DFT results

Task: estimate the the RPA on a reaction (on r²SCAN's orbitals) result for KCu2S3 (Cmcm, #63).
Answer: energy required to release solid sulfur (RPA) -0.23 eV per S atom

Q: What does the RPA on a reaction (on r²SCAN's orbitals) give for ordered Mg0.8Hg0.2S (R3m, #160)?
A: The energy required to release solid sulfur (RPA) is -0.03 eV per S atom.